{"compound": "InGaSe2", "system": "two-dimensional structure, parallel-stacked bilayer, Se on top of Se", "method": "PBE+D3(BJ)", "binding energy of the two layers [J/m²]": 0.194}